Within DFT-r2SCAN, Cd$_2$Ag$_4$SiGeS$_8$ (Pm) (+1% biaxial strain parallel to (001)) is found to have an effective mass of electrons of 0.19 m0.
Within r2SCAN+D4, PF$_3$ (Ama2) (-0.75% biaxial strain parallel to (100)) is found to have a theoretical bandgap energy of 6.18 eV.
Within PBEsol+SOC, MnN (I4/mmm) (+1% biaxial strain parallel to (001)) is found to have a density of states N(E) averaged over approximately E$_F$ ± 0.4 eV of 0.517 states/eV per atom, a maximum spin magnetic moment on a single atom of 2.941 Bohr magnetons and a largest orbital moment magnitude on any atom of 0.003 Bohr magnetons. As measured, unstrained MnN (θ, tetragonally distorted rocksalt, I4/mmm) has an ordered moment of 3.3 μB (for Mn, 298 K, neutron powder diffraction).
C$_{23}$H$_{12}$F$_3$NO$_6$S$_4$ (P$\bar{1}$) was studied in rVV10, where its effective mass of electrons equals 4.64 m0.
SnAu$_2$Sb (P4/mmm) (+1.6% strain along [110], no Poisson relaxation) was studied in DFT-r2SCAN, where its density of states N(E) averaged over approximately E$_F$ ± 0.2 eV equals 0.435 states/eV per atom, its Fermi-surface average of v$_F$ equals 11.66 10⁵ m/s, its energy relative to the unstrained structure equals 3.149 meV per atom and its uniaxial stress (tension positive) equals 2.605 GPa.
Within DFT (LDA), PdGeSi (P4/nmm) (remark: doubtful: it includes the strain energy of another functional's geometry) is found to have a formation energy from the elements of -0.18 eV per atom.
Within rev-vdW-DF2, PtVTiS$_6$ (Cm) (-2% biaxial strain parallel to (010)) is found to have a magnetic moment of 0.11 μB/atom.
Within revM06, GaMgF$_5$ (C2/c) is found to have a theoretical minimum direct band gap of 10.21 eV.
Within DFT (LDA), GaPu (I4/mmm) (uniaxial strain ∥ [110]: +2.25%) (remark: doubtful: it relaxed to a cell whose proportions differ from the given one's by over 8%) is found to have a magnetic moment of 2.52 μB/atom.
CsKInBi (R3m) was studied in DFT-r2SCAN, where its theoretical bandgap energy equals 0.55 eV.
Within DFT (LDA), FeNb$_8$ (Fmmm) (at p = 4 GPa) is found to have a density of states N(E) averaged over approximately E$_F$ ± 0.2 eV of 0.975 states/eV per atom.
Within DFT-r2SCAN, TcMgF$_6$ (R$\bar{3}$) (at p = 10 GPa) is found to have a dilatation ΔV/V of -17.45 %.
Rb3NbO4 (I-42m) (+4.5% biaxial strain in the (100) plane, other dimensions held) was studied in DFT-r2SCAN, where its energy relative to the unstrained structure equals 17.64 meV per atom and its average in-plane stress (tensile positive) equals 2.473 GPa.
Ga$_2$AgIr$_4$Fe (P4/mmm) was studied in DFT-PBEsol, where its density of states N(E) averaged over approximately E$_F$ ± 0.2 eV equals 0.582 states/eV per atom, its DOS spin polarization near E$_F$ equals 3.54 %, its maximum spin magnetic moment on a single atom equals 3.071 Bohr magnetons, its magnetocrystalline anisotropy energy (positive for an easy axis) equals -0.453 meV per atom, its uniaxial magnetocrystalline anisotropy constant K$_u$ (positive for easy axis) equals -5.173 MJ/m³ and its orbital magnetic moment μ$_L$ of the most magnetic species equals 0.086 Bohr magnetons.
Within DFT-r2SCAN, InPt$_2$ (P6$_3$/mmc) (constrained to the Ni$_2$In lattice) is found to have a nearest-neighbor distance averaged over all atoms of 2.505 Å and an average distance from the Pt site to its first coordination shell of 2.713 Å.
CoCu6Al7 (P2/m) was studied in r2SCAN+rVV10 (remark: doubtful: the k-mesh, or the interpolation on it, may be too coarse), where its density of states N(E) averaged over approximately E$_F$ ± 0.4 eV equals 0.236 states/eV per atom.
CoAu4Cu3 (P3m1) was studied in PET-OMat-S (machine-learned potential), where its incompressibility equals 138 GPa.
Within PBEsol+U+SOC, half-Heusler ErNiSb (F-43m) is found to have a magnetic moment of 0.95 μB/atom.
Within DFT-r2SCAN, HfW2CrN2 (P4mm) is found to have a density of states N(E) averaged over approximately E$_F$ ± 0.2 eV of 0.345 states/eV per atom.
CO2 (Pa-3) (at 4 GPa) was studied in rVV10 (remark: doubtful: two programs disagree under rVV10), where its direction-averaged hole mass m$_h$ (harmonic mean) equals 2.895 m0.
Within DFT-PBEsol, Pt$_3$RhCa$_2$ (R$\bar{3}$m) is found to have a lowest optical-branch frequency at the BZ center (negative for an imaginary mode) of 78.06 cm^-1.
CTe$_2$ (Pnma) was studied in r2SCAN+D3(BJ), where its theoretical bandgap energy equals 0.88 eV.
Within DFT (LDA), Sr3Zn6Sn3PbGe2 (Fmm2) is found to have a density of states N(E) averaged over approximately E$_F$ ± 0.4 eV of 0.287 states/eV per atom.
TiPb$_2$O$_4$ (I4/mmm) was studied in DFT-PBEsol, where its formation energy from the elements equals -1.99 eV per atom.